| compound | symmetry | case | functional | remark | energy of substitution [eV] |
|---|---|---|---|---|---|
| Ga7AsSb6 | Imm2 | S substituting for Sb (site 3 of 3), 1 in 12 | PBEsol | doubtful | -0.21 |